{"formula": "TaNb2SiC4", "sg": "P3m1", "case": "P3m1 order with 10% unlike pairs", "xc": "SevenNet-l3i5 (machine-learned potential)", "average volume per atom [A^3/atom]": 13.4}